First-principles data

At the transition-state theory on rev-vdW-DF2//r²SCAN+rVV10 level, the reaction HfI4 → HfI3* + I* at a full inhibitor layer of ethanol (bound by EtOH → C2H5O* + ½ H2; 5.7 per nm²), less one molecule per cell, on clean ruthenium (0001) surface (1.57 nm² periodic slab, gas held at 10 Pa) (remark: not checked against measurements; from a constrained structure, not a true saddle; the inhibitors move aside, over an unknown barrier; the rate leaves out the wait in a deeper state, so may be far too fast; the top may be a constrained point on the way into the layer; with estimated vibrations) shows a log₁₀ of the net reaction rate per surface site (s⁻¹) at 150 °C, side reactions ignored of 1.0, a log₁₀ of the net reaction rate per surface site (s⁻¹) at 250 °C, side reactions ignored of 0.4 and a log₁₀ of the net reaction rate per surface site (s⁻¹) at 350 °C, side reactions ignored of 0.0.
According to transition-state theory on HSE06-D3(BJ)//r²SCAN+rVV10, the reaction Hf(NEtMe)4 → HfC12H32N4(H)* (in which the surface's O-H bond parts, with what it took from the surface in brackets; Hf(NEtMe)4 = tetrakis(ethylmethylamido)hafnium) on amorphous Al2O3 surface with an OH density of 7.2 nm⁻² (2.22 nm² periodic slab, gas held at 10 Pa) (remark: r2SCAN+rVV10 missed its lab check on sticking probabilities; includes a surface proton's move; no saddle was found; one patch of a glass that a learned potential made; the product can fall back, so it assumes a further step that takes 1 s; the slab has a lower form) has a log₁₀ of the net reaction rate per surface site (s⁻¹) at 150 °C, side reactions ignored of 4.1, a log₁₀ of the net reaction rate per surface site (s⁻¹) at 250 °C, side reactions ignored of 4.0, a log₁₀ of the net reaction rate per surface site (s⁻¹) at 350 °C, side reactions ignored of 1.1 and a log₁₀ of the net reaction rate per surface site (s⁻¹) at 450 °C, side reactions ignored of -1.5.
At the transition-state theory on optB88-vdW//r²SCAN+rVV10 level, the reaction O-H* + SiHCl3 → O-SiHCl2* + HCl on dried amorphous SiO2 surface exposing strained Si sites (free OH density 1.4 nm⁻²) (1.45 nm² periodic slab, gas held at 10 Pa) (remark: r2SCAN+rVV10 missed its lab check on sticking probabilities; a higher saddle may lie on the way; one patch of a glass that a learned potential made; the slab has a lower form; with estimated vibrations) shows a log₁₀ of the net reaction rate per surface site (s⁻¹) at 150 °C, side reactions ignored of -4.0, a log₁₀ of the net reaction rate per surface site (s⁻¹) at 250 °C, side reactions ignored of -3.3, a log₁₀ of the net reaction rate per surface site (s⁻¹) at 350 °C, side reactions ignored of -2.8 and a log₁₀ of the net reaction rate per surface site (s⁻¹) at 450 °C, side reactions ignored of -2.5.
At the transition-state theory on HSE06-D3(BJ)//r²SCAN+rVV10 level, the reaction Mo(cht)(CO)2* + H2 → Mo(cht)(CO)(H2)* + CO on amorphous Si3N4 (4.3 NH2/nm², 4.3 NH/nm²) after the reaction Mo(cht)(CO)3 → Mo(cht)(CO)2* + CO (1.16 nm² periodic slab, gas held at 10 Pa) (remark: not checked against measurements; its edge-sharing tetrahedra may be unusually reactive; one patch of a glass that a learned potential made; the slab has a lower form; with estimated vibrations) shows a log₁₀ of the net reaction rate per surface site (s⁻¹) at 150 °C, side reactions ignored of -20.3, a log₁₀ of the net reaction rate per surface site (s⁻¹) at 250 °C, side reactions ignored of -15.7, a log₁₀ of the net reaction rate per surface site (s⁻¹) at 350 °C, side reactions ignored of -12.6 and a log₁₀ of the net reaction rate per surface site (s⁻¹) at 450 °C, side reactions ignored of -10.4.
At the transition-state theory on rev-vdW-DF2//r²SCAN+rVV10 level, the reaction MoOCl4 → MoOCl3* + Cl* at a full inhibitor layer of (dimethylamino)trimethylsilane (bound by SiMe3(NMe2) → SiC5H14N* + ½ H2; 2.0 per nm²), less one molecule per cell, on clean molybdenum (110) surface (1.54 nm² periodic slab, gas held at 10 Pa) (remark: not checked against measurements; an upper limit; with estimated vibrations) shows a log₁₀ of the net reaction rate per surface site (s⁻¹) at 250 °C, side reactions ignored of 4.2, a log₁₀ of the net reaction rate per surface site (s⁻¹) at 400 °C, side reactions ignored of 4.1 and a log₁₀ of the net reaction rate per surface site (s⁻¹) at 550 °C, side reactions ignored of 4.1.
At the transition-state theory on rev-vdW-DF2//r²SCAN+rVV10 level, the reaction O-H* + Hf(NMe2)4 → O-Hf(NMe2)3* + HNMe2 (Hf(NMe2)4 = tetrakis(dimethylamido)hafnium) at a full inhibitor layer of trimethoxy(phenyl)silane (bound by SiPh(OMe)3 + H* → SiC8H11O2* + CH4O; 2.5 per nm²) on amorphous HfO2 surface with an OH density of 6.7 nm⁻² (1.19 nm² periodic slab, gas held at 10 Pa) (remark: not checked against measurements; from a constrained structure, not a true saddle; one patch of a glass that a learned potential made; the final products' energy is unknown; with estimated vibrations) shows a log₁₀ of the net reaction rate per surface site (s⁻¹) at 150 °C, side reactions ignored of -52.7, a log₁₀ of the net reaction rate per surface site (s⁻¹) at 250 °C, side reactions ignored of -43.7 and a log₁₀ of the net reaction rate per surface site (s⁻¹) at 350 °C, side reactions ignored of -37.5.
According to transition-state theory on r²SCAN+rVV10, the reaction C6H9* + H2 → hexyne + H* at a full inhibitor layer of 3-hexyne (bound by hexyne → C6H9* + ½ H2; 2.8 per nm²) on clean TiN(100) surface (1.78 nm² periodic slab, gas held at 10 Pa) (remark: this method missed its lab check on layers' densities and losses; the loss may only thin the layer) has a log₁₀ of the net reaction rate per surface site (s⁻¹) at 150 °C, side reactions ignored of -3.1, a log₁₀ of the net reaction rate per surface site (s⁻¹) at 250 °C, side reactions ignored of -2.0, a log₁₀ of the net reaction rate per surface site (s⁻¹) at 350 °C, side reactions ignored of -1.3 and a log₁₀ of the net reaction rate per surface site (s⁻¹) at 450 °C, side reactions ignored of -0.7.